First-principles data

We ran PBEsol on the (650) surface of copper (Cu) (Fm-3m, no. 225) (unreconstructed, vicinal to (110)) (remark: not checked against measurements) and found that its specific surface energy is 1.9 J/m^2. In the lab, Cu (Fm-3m) shows a mean surface energy of 1.65 J/m² (solid-vapor).

When the gas-phase YCl3···Al(CH3)3 adduct formed prior to ligand exchange to Y(CH3)Cl2 and Al(CH3)2Cl (singlet) is calculated with ωB97X-D3(BJ), the r(Y–Cl) of the scissile bond is 2.45 Å, the Mayer bond order for the yttrium–chlorine bond that undergoes cleavage in the reaction is 0.98, the r(Al–C) of the scissile bond is 1.99 Å, the Mayer bond order for the aluminum–carbon bond that undergoes cleavage in the reaction is 0.90, the d(Y–C) for the bond formed by the reaction is 2.60 Å and the Y-C MBO (bond formed on reaction) is 0.38.

When Ru(OH) on Ru/Si-terminated RuSi(110) (CsCl prototype) is calculated with RPBE//rev-vdW-DF2 (remark: the same calculation in rev-vdW-DF2 missed its lab check), the formation energy referenced to solid Ru and gas-phase H2O and H2 is 1.11 eV.

When an O atom (bonded to 2 In and 2 Zn; 3.89 Å from the defect) at an O vacancy holding two H (charge +2; as one H on metal and a hydroxyl; the missing O was bonded to 4 In; nearest metals In at 2.0 Å, In at 2.3 Å, In at 2.4 Å, In at 2.7 Å and In at 3.6 Å) in a-InGaZnO (In:Ga:Zn = 2:1:1) is calculated with HSE06 on r²SCAN geometries (remark: such values missed their lab check; a learned potential made the glass), the C_Q(¹⁷O) is 1.86 MHz.

We ran PBEsol (partly with r²SCAN force constants) + T-matrix and Boltzmann transport on Sc on C's site in C (Fd-3m) (charge +1, no free-carrier scattering, 1e20 defects/cm³, 300 K, relaxation-time approximation) (remark: the same calculation in r2SCAN missed its lab check on dopants that give free carriers; rough, as its electronic state depends on the k-points; rough, as it relaxed to another structure than r2SCAN's; that move may be an artifact of one k-point; rough, as its distortion may be an artifact of one k-point) and found that its ν at 50% cumulative κ_L is 4.6 THz and its phonon MFP Λ at κ_cum/κ_L = 50% is 1200 nm.

When the Ag_{Ti} defect in rutile titania (P42/mnm, no. 136) (net spin 0 μB at charge -1 and 1 μB at charge -2, in a metastable form at charge -2) is calculated with DD-r²SCAN (remark: the spin is unsure; a lower electronic state was found; depends on the cell's size; from an extrapolated curve; such barriers missed their lab check, and real ones can be far lower), the classical electron-capture energy barrier from the crossing of the configuration-coordinate curves, initial charge -1 is 0.37 eV.

When a single H substituting for one O in amorphous Ga–Zn oxide of composition Ga:Zn = 1:2 (charge +1, with H bonded to Ga at 1.62 Å, Zn at 1.73 Å, and 2.72 Å from the nearest O) is calculated with r²SCAN (remark: a learned potential made the glass; this method's wavenumbers just missed their lab check), the largest harmonic wavenumber of the hydrogen vibrations is 1725 cm-1 and the QTAIM charge of H is -0.43 e.

We ran transition-state theory on r²SCAN+rVV10 on the reaction RuO4 → RuO4* (between the inhibitors) at a full inhibitor layer of butanal (bound by butanal → C4H7O* + ½ H2; 3.8 per nm²) on bare Ru(0001) (1.57 nm² cell, gas at 10 Pa) (remark: not checked against measurements; from a constrained structure, not a true saddle; the adsorbed precursor is ionized, so this holds only at about one per cell; the inhibitors move aside, over an unknown barrier; the top may be a constrained point on the way into the layer; with estimated vibrations) and found that its log10 of the frequency factor for reaction of the adsorbed molecule in s⁻¹ at 250 °C is 12.1 and its log10 of the first-order rate constant for reaction of the adsorbed species, in s⁻¹, at 250 °C is 6.8.

We ran CCSD(T)//ωB97X-D3(BJ) on the gas-phase dissociative electron attachment e⁻ + SnMeBr2 → SnBr2⁻ + CH3 (remark: not checked against measurements) and found that its 0 K thermochemical limit for the reaction is -0.75 eV.

When a C atom (in C2H2F3O2; bonded to 3 F and C) of reacted CF3COOH (turned into C2H2F3O2 (with H from the slab, on Si)) on Si0.5Ge0.5(100)-(2×1), with one H on each dimer atom (coverage 0.82 per nm²) is calculated with r²SCAN on r²SCAN+rVV10 geometries (remark: one random arrangement of the alloy; other products may be lower), the ground-state q_Bader(C) is 1.87 e, the q_Bader(C) with the core hole (hole charge included) is 0.92 e and the adsorbate Bader electron gain in the core-hole state (overstates charge transfer) is 0.12.

We ran r²SCAN+rVV10//rev-vdW-DF2 on SiHOCH(CH2N(CH3)2)(CH3) on a (111)-oriented Ni surface (remark: the same calculation in rev-vdW-DF2 missed its lab check) and found that its formation energy with gas-phase CH4, NH3, H2O, SiH4 and H2 molecules as reference is 1.98 eV.

When substitutional Al on the Si sublattice at the Σ5 (210)/[001] STGB in fluorite NiSi2 (substituting on the most compressed Si site, one solute atom per 1.30 nm²) is calculated with r²SCAN (remark: not checked against measurements), the segregation energy from substitutional solution in the NiSi2 bulk (negative when the solute is bound) is 0.23 eV.